Simulation summary

Compound; Case; Theory; Nearest Mo neighbour distance from the Mn solute [Å]; Q_Bader(Mn solute) [e]; Hirshfeld magnetic moment of the Mn solute [μ_B]; Voronoi cell volume of the Mn solute [Å^3]
Mo Σ7 (321)[-111] symmetric tilt GB (bcc) containing Mn; most stable solute configuration, Γ = 1/0.93 atoms/nm²; DFT-r2SCAN; 2.47; 0.01; 2.87; 15.0